{"formula": "amorphous SiO2 surface with 4.1 OH groups per nm²", "case": "band of the Si-O stretch of O bonded to Mo and Si (mixed with the antisymmetric Mo-O stretch of O bonded to Mo and Si; one mode per cell) at the reacting site after the step O-H* + O-MoOCl3* → (O)2MoOCl2* + HCl (earlier: MoOCl4 binds at O-H and loses Cl as HCl), in-plane cell area of 1.5 nm²", "xc": "r2SCAN+rVV10", "remark": "one small patch, and a learned potential made the glass; the product may have lower forms", "mean internuclear distance r of the bonds taking part in the stretch [Å]": 1.636, "longitudinal interatomic force constant (Cartesian IFC) of the bond [eV/Å²]": 20.4, "relative contribution of the named vibration to the band [%]": 50}